| formula | space group | case | theory | remark | result |
|---|---|---|---|---|---|
| elementary step SiI3OC(CH3)(CHC(CH3)(O))* → SiI2OC(CH3)(CHC(CH3)(O))* + I* over the Si-terminated CoSi2(111) slab | - | - | harmonic transition-state theory on r²SCAN+rVV10//rev-vdW-DF2 | the same calculation in rev-vdW-DF2 missed its lab check on barriers | log10 of the reverse rate constant in s⁻¹ at 300 °C, per site at unit coverages -7.1; log10 of the reaction probability per gas-surface collision at 300 °C 0.0 |
| decomposition of surface-bound N2 to 2 surface-bound nitrogen atoms on the Ru(0001) facet | - | - | optB88-vdW//rev-vdW-DF2 | the same calculation in rev-vdW-DF2 missed its lab check | intrinsic activation energy of the surface step, from the adsorbed reactant 1.55 eV; transition-state energy relative to the gas-phase reactant 0.82 eV |
| amorphous InGaZnO4 (cooled at 270 K/ps) | - | O atom (bonded to 1 In and 2 Ga; 4.00 Å from the defect) at an O vacancy (charge 0; the missing O was bonded to 1 In, 1 Ga and 2 Zn; nearest metals Ga at 1.7 Å, In at 1.8 Å, Zn at 2.5 Å, Zn at 2.6 Å and Ga at 3.4 Å) | r²SCAN | not checked against measurements; a learned potential made the glass; with the core hole its sign may differ | initial-state O 1s core-level shift (CLS) from the mean O binding energy in the defect-free film 0.70 eV; initial-state O 1s core-level binding energy shift relative to the same atom in the defect-free structure 0.02 eV |
| the gas-phase ion-pair formation e⁻ + ZnEt(NiPr2) → ZnEt⁻ + NiPr2⁺ (rearranged) + e⁻ | - | - | r²SCAN-D4//ωB97X-D3(BJ) | not checked against measurements | thermodynamic threshold energy at 0 K 7.44 eV |
| cubic Sc2O3 | Ia-3 | N on O's site next to a vacancy of O, charge +1 | r²SCAN | - | q_Bader(O) averaged over 2 atoms 3.4 Å from the defect center -1.37 e; q_Bader(Sc) averaged over 2 atoms 3.5 Å from the defect center 2.03 e; Bader atomic charge at a single O site (distance to defect centre: 3.7 Å) -1.41 e; Bader atomic charge at a single O site (distance to defect centre: 3.8 Å) -1.40 e; Bader atomic charge at a single O site (distance to defect centre: 4.0 Å) -1.38 e; Bader atomic charge at a single O site (distance to defect centre: 4.1 Å) -1.38 e |
| amorphous multicomponent oxide with In, Ga and Zn cations in a mole ratio of 1:2:1 | - | H atom (neighbours Zn at 1.60 Å (which has 4 O); nearest O at 2.30 and 2.45 Å) at interstitial H (charge 0; as H on metal; nearest metals Zn at 1.6 Å, Ga at 2.6 Å, Zn at 3.2 Å, Ga at 3.4 Å and In at 3.4 Å) | r²SCAN | a learned potential made the glass; the structure isn't a minimum in HSE06; this form is never the stable one in HSE06 | spin-up minus spin-down s-electron count in the atomic PAW sphere 0.200 electrons |
| acetylacetone (enol) adsorbed on amorphous Al2O3 with 7.2 F per nm² | - | coverage 0.90 per nm², intact | ωB97M-V//r²SCAN+rVV10 | not checked against measurements; one small patch, and a learned potential made the glass; the surface is metastable, as it has a lower form | Ead (negative values indicate attraction to the surface) -2.03 eV |
| β-Si3N4 | P63/m | Y on Si's site, charge -2, spin 1/2, about Cs symmetry, nucleus: Si with 4 N at 1.70 to 1.74 Å, 5.29 Å from the atom with the most spin, mean of 2 alike | r²SCAN on HSE06 geometries | this charge is never the stable one; the isotropic part lacks core polarization | Fermi-contact hyperfine coupling a for silicon-29 -9.88 MHz; A_dip(²⁹Si) (A∥ = A_iso + 2A_dip) -0.82 MHz |
| 4H-silicon carbide | - | point defect Sr_Si, 4H polytype, quasi-cubic (k) Si site, charge -2, no free-carrier scattering, 1e20 defects/cm³, averaged over directions | PBEsol (partly with r²SCAN force constants) + T-matrix and Boltzmann transport | the same calculation in r2SCAN missed its lab check on dopants that give free carriers; the defect's scattering is probably a little low; may not be converged in the phonon mesh; from a small supercell, whose images affect the defect strongly | lattice thermal conductivity κL at 300 K including only the force-constant perturbation of the defect 161 W/(m·K) |
| atomic Zn adlayer on Mo(110) | - | 1.12 nm² cell | r²SCAN+rVV10//rev-vdW-DF2 | not checked against measurements; lies above a mixture of thinner and denser layers in rev-vdW-DF2 | ΔE_ads per adsorbate (mean, 2.7 nm^-2, negative = exothermic) -2.06 eV; ΔE_ads per adsorbate (mean, 5.3 nm^-2, negative = exothermic) -2.19 eV; ΔE_ads per adsorbate (mean, 8.0 nm^-2, negative = exothermic) -2.25 eV; ΔE_ads per adsorbate (mean, 10.7 nm^-2, negative = exothermic) -2.33 eV |
| gaseous Si(NMe2)2 | - | name: bis(dimethylamido)silicon | CCSD(T)//ωB97X-D3(BJ) | not checked against measurements | ionisation energy (vertical) 7.81 eV; adiabatic ionisation potential (AIP) 7.53 eV |
| gas-phase ion-pair formation e⁻ + RuCpH(CO) → RuH(CO)⁺ + Cp⁻ + e⁻ | - | - | B2GP-PLYP-D3(BJ)//ωB97X-D3(BJ) | not checked against measurements | thermodynamic threshold energy at 0 K 10.35 eV |
| F-atom loss on electron ionization of gaseous CFClBr2 (products: CClBr2⁺ + F + 2 e⁻) | - | - | PBE0-D3(BJ)//ωB97X-D3(BJ) | - | thermodynamic threshold energy at 0 K 12.19 eV |
| Rb2Zn5Sb4 | Cmcm | r2SCAN structure, axes b < a < c | LAK + Boltzmann transport with a constant mean free path | the same calculation in r2SCAN missed its lab check; without dispersion, so weakly bound layers or chains may lie too far apart; its Fermi surface is small, so slight doping could change this greatly; it has a gap, or nearly one, in some functional, so may be no metal; a component's sign depends on the scattering that is assumed; so anisotropic that a polycrystal's value can lie far from the mean | low-field Hall coefficient R0 for H ∥ a at T = 295 K -2550 ×10⁻¹⁰ m³/C; low-field Hall coefficient R0 for H ∥ b at T = 295 K -1650 ×10⁻¹⁰ m³/C; weak-field ordinary Hall constant at 295 K for a c-axis field (positive if hole-like) -123 ×10⁻¹⁰ m³/C; ordinary ⟨RH⟩ (295 K, B → 0, orientation average) -1440 ×10⁻¹⁰ m³/C |
| isolated neutral Ar–Lu atom pair | - | lowest electronic state found, spin-unrestricted | scalar-relativistic r²SCAN | - | N↑ − N↓ at 2.2 Å separation 1; N↑ − N↓ at 2.4 Å separation 1; N↑ − N↓ at 2.6 Å separation 1; N↑ − N↓ at 2.8 Å separation 1; N↑ − N↓ at 3 Å separation 1; N↑ − N↓ at 3.25 Å separation 1 |
| TiN | Fm-3m | free-standing 2.99 nm thick (110) film, 20 atomic layers | RPBE on rescaled r²SCAN geometries | - | density of states at the Fermi level 0.451 states/(eV atom) |